Calculated properties

[r²SCAN] MgGa2SnO6 in R3 (remark: without LO-TO splitting): top optical phonon = 676 cm-1
[PBEsol] ZrGe3Si2N8 in R-3m, #166: bulk modulus = 233 GPa
[PBEsol] Hf2Cr3Pt in R-3m, #166: energy of formation = -0.33 eV/atom
[PBEsol+SOC] EuPo in Fm-3m, #225: net moment = 3.47 μB/atom
[LDA] CsRbLi2Te2 in P4mm, #99: mean electron mass = 0.23 m_e
[r²SCAN] RbSnH in P21/m, #11: calculated band gap = 0.74 eV
[r²SCAN] ordered ZnSe0.5Te0.5 in R3m, #160, ε_biax = +3% in the (0001) plane: lattice constant a = 4.295 Å, lattice constant c = 20.06 Å, density = 5.245 g/cm³, mean distance to the nearest neighbour = 2.530 Å, shortest distance from Te to its first shell of neighbours = 2.637 Å, longest distance from Te to its first shell of neighbours = 2.643 Å
[PET-OMAD-S (machine-learned potential)] In2BP3 in I-4m2: energy of formation = 0.04 eV/atom
[r²SCAN] MnFePt2Ni4 in C222: mean distance from Mn to its 12 nearest neighbours = 2.606 Å
[TPSS] Si3Sn in Pm-3m: energy of formation = 0.57 eV/atom
[HSE06] Sn4GeSi3 in R3m: volume = 27.5 Å³/atom
[r²SCAN] ordered Sr0.75Ca1.25As in C2, #5, shear strain of +1.12% between the [010] and [001] directions: mean distance to the nearest neighbour = 3.033 Å, shortest distance from As to its first shell of neighbours = 2.937 Å, longest distance from As to its first shell of neighbours = 3.610 Å